First-principles data

Within HSE06, a (10-11)-oriented surface of Ba2LaFe3O9 (P-3m1) (half a plane of FeO2 termination above O, from the bulk band edges) is found to have an ionisation energy of 5.20 eV.
A (110)-oriented surface of ScSnTaO6 (P4_2nm) (3 O termination above Sc2Sn2Ta2O6, from the bulk band edges) was studied in HSE06, where its ionisation energy equals 8.62 eV.
A (010)-oriented surface of gallium tantalate (Cmmm) (O termination above GaTaO2) was studied in r2SCAN, where its mean of the two principal surface stresses (tension positive) equals 1.6 N/m.
Within r2SCAN with HSE06 band edges, the Si(i) defect in zinc-blende GeSi is found to have a charge-state transition level (+2/0) referenced to the VBM of 0.42 eV and a charge-state transition level (+2/0) under the CBM of 0.68 eV.
SrCa3Ni2 (C2/m) was studied in r2SCAN+rVV10, where its single-layer thickness (outermost atoms, center to center) equals 4.69 angstrom, its centre-to-centre layer separation in the crystal equals 7.33 angstrom and its min. interlayer contact length equals 3.99 angstrom.
Within r2SCAN, the (001) surface of BiCu3Se4 (I-42m) (ending in half a plane of Cu over 2 Se) is found to have a mean of the two principal surface stresses (tension positive) of 0.1 N/m.
A dilute Zr solute in L12 Mn3Ge (Pm-3m) was studied in r2SCAN (remark: it replaces Mn; with a chemical potential of -0.05 eV for the replaced atom), where its solution enthalpy referenced to the pure solute element equals -0.03 eV.
Within r2SCAN, a (001)-oriented surface of Sr6Ge5N2 (Pmmn) (2 Sr termination above 2 Ge) is found to have a surface energy γ of 0.77 J/m².
A dilute Mo impurity in chromium (Im-3m) was studied in r2SCAN (remark: it replaces Cr), where its solution enthalpy referenced to the pure solute element equals 0.49 eV, its heat of solution ΔH_sol at the solubility limit equals 0.49 eV, its volume difference relative to the pure host equals 3.0 Å³ per solute atom and its magnetic moment of the solute atom equals 1.1 μB.
The Al(Zn) defect in Zn2SeS (R3m) (3a site (0, 0, 0), most favorable growth conditions for the defect) was studied in r2SCAN with HSE06 band edges, where its defect formation energy at the valence band maximum (q = +1) equals -1.49 eV, its defect formation energy at the valence band maximum (q = 0) equals 1.10 eV and its defect formation energy at the valence band maximum (q = -1) equals 4.35 eV.
Within r2SCAN, the Cu–V antisite pair in Cu3V4S8 (Cm) (charge: 0) is found to have a swap energy ΔE_swap for two nearby atoms of 1.00 eV.
The (210) surface of CdZn3Te4 (P-43m) (ending in half a plane of Zn over Te) was studied in r2SCAN+rVV10, where its surface energy γ equals 0.65 J/m².